Calculated properties

crystal & space group & case & functional & remark & result \\
\hline
ordered Ga$_{0.5}$Al$_{0.5}$Sb$_{0.5}$As$_{0.5}$ & R3m & hole carriers & HSE06+SOC & - & (PF/τ)_max (300 K) 3.7 ×10¹⁰ W/(m K² s); (PF/τ)_max (600 K) 13 ×10¹⁰ W/(m K² s); (PF/τ)_max (900 K) 26 ×10¹⁰ W/(m K² s) \\
Bi$_2$Ge$_2$Se$_5$ & P$\bar{3}$m1 & conduction-band electrons & r2SCAN+SOC & The undoped crystal's own electrons and holes change the coefficient by 10 μV/K or more up to 10¹⁹ per cm³ at 600 K and up to 10²⁰ at 900 K, and the second set's often at heavier doping and lower temperature too. Those values, of which some even have their sign reversed, hang on the gap, and on giving electrons and holes the same relaxation time. r2SCAN usually makes a gap too narrow. HSE06 gives these bands a gap of 0.39 eV & (PF/τ)_max (300 K) 7.6 ×10¹⁰ W/(m K² s); (PF/τ)_max (600 K) 25 ×10¹⁰ W/(m K² s); (PF/τ)_max (900 K) 41 ×10¹⁰ W/(m K² s) \\
CsCl-type cesium bromide & - & conduction-band electrons & HSE06+SOC & - & (PF/τ)_max (300 K) 6.1 ×10¹⁰ W/(m K² s); (PF/τ)_max (600 K) 23 ×10¹⁰ W/(m K² s); (PF/τ)_max (900 K) 48 ×10¹⁰ W/(m K² s) \\
CuP$_{10}$ & P$\bar{1}$ & conduction-band electrons & HSE06+SOC & - & (PF/τ)_max (900 K) 27 ×10¹⁰ W/(m K² s) \\
33R-silicon carbide & - & conduction-band electrons & r2SCAN+SOC & - & (PF/τ)_max (600 K) 32 ×10¹⁰ W/(m K² s); (PF/τ)_max (900 K) 54 ×10¹⁰ W/(m K² s) \\
double perovskite YSr$_2$SbO$_6$ & - & hole carriers & r2SCAN+SOC & The holes are so heavy that they may hop rather than move in bands, which the calculation assumes & (PF/τ)_max (300 K) 16 ×10¹⁰ W/(m K² s); (PF/τ)_max (600 K) 19 ×10¹⁰ W/(m K² s); (PF/τ)_max (900 K) 23 ×10¹⁰ W/(m K² s) \\
InYS$_3$ & P2$_1$/m & hole carriers & HSE06+SOC & - & (PF/τ)_max (900 K) 26 ×10¹⁰ W/(m K² s) \\
vacancy-ordered double perovskite rubidium hexaiodoplatinate & - & hole carriers & HSE06+SOC & - & (PF/τ)_max (300 K) 16 ×10¹⁰ W/(m K² s); (PF/τ)_max (600 K) 41 ×10¹⁰ W/(m K² s); (PF/τ)_max (900 K) 56 ×10¹⁰ W/(m K² s) \\
Na2UW2O10 & P-1 & electrons & r2SCAN+SOC & The electrons are so heavy that they may hop rather than move in bands, which the calculation assumes & (PF/τ)_max (900 K) 1.9 ×10¹⁰ W/(m K² s) \\
AuLaSb$_2$ & P4/nmm & conduction-band electrons & HSE06+SOC & - & (PF/τ)_max (300 K) 5.7 ×10¹⁰ W/(m K² s); (PF/τ)_max (600 K) 17 ×10¹⁰ W/(m K² s); (PF/τ)_max (900 K) 24 ×10¹⁰ W/(m K² s) \\
In$_2$CaAs$_2$ & R$\bar{3}$m & conduction-band electrons & r2SCAN+SOC & The undoped crystal's own electrons and holes change the coefficient by 10 μV/K or more up to 10¹⁸ per cm³ at 600 K and up to 10¹⁹ at 900 K, and the second set's often at heavier doping and lower temperature too. Those values hang on the gap, and on giving electrons and holes the same relaxation time. r2SCAN usually makes a gap too narrow. HSE06 gives these bands a gap of 0.44 eV & peak τ-scaled power factor σS²/τ at 900 K under the constraint abs(S) ≥ 100 μV K⁻¹ 44 ×10¹⁰ W/(m K² s) \\
palladium sulfite & P2$_1$/m & hole carriers & HSE06+SOC & - & (PF/τ)_max (300 K) 11 ×10¹⁰ W/(m K² s); (PF/τ)_max (600 K) 28 ×10¹⁰ W/(m K² s); (PF/τ)_max (900 K) 40 ×10¹⁰ W/(m K² s) \\
Ba$_3$SiO & Imma & hole carriers & HSE06+SOC & - & peak τ-scaled power factor σS²/τ at 300 K under the constraint abs(S) ≥ 100 μV K⁻¹ 3.8 ×10¹⁰ W/(m K² s); peak τ-scaled power factor σS²/τ at 600 K under the constraint abs(S) ≥ 100 μV K⁻¹ 22 ×10¹⁰ W/(m K² s) \\
GeAs$_4$Se$_7$ & P$\bar{3}$m1 & conduction-band electrons & r2SCAN+SOC & The undoped crystal's own electrons and holes change the coefficient by 10 μV/K or more up to 10¹⁸ per cm³ at 600 K and up to 10¹⁹ at 900 K, and the second set's often at heavier doping and lower temperature too. Those values hang on the gap, and on giving electrons and holes the same relaxation time. r2SCAN usually makes a gap too narrow. HSE06 gives these bands a gap of 0.66 eV & peak τ-scaled power factor σS²/τ at 300 K under the constraint abs(S) ≥ 100 μV K⁻¹ 2.3 ×10¹⁰ W/(m K² s) \\
Li2In2GeS6 & Cc & holes & HSE06+SOC & - & (PF/τ)_max (600 K) 21 ×10¹⁰ W/(m K² s); (PF/τ)_max (900 K) 30 ×10¹⁰ W/(m K² s) \\
Ba3SrSn2 & Ibam & electrons & r2SCAN+SOC & The undoped crystal's own electrons and holes change the coefficient by 10 μV/K or more up to 10¹⁸ per cm³ at 300 K, up to 10¹⁹ at 600 K and up to 10²⁰ at 900 K, and the second set's often at heavier doping and lower temperature too. Those values, of which some even have their sign reversed, hang on the gap, and on giving electrons and holes the same relaxation time. r2SCAN usually makes a gap too narrow & (PF/τ)_max (300 K) 21 ×10¹⁰ W/(m K² s); (PF/τ)_max (600 K) 37 ×10¹⁰ W/(m K² s); (PF/τ)_max (900 K) 45 ×10¹⁰ W/(m K² s) \\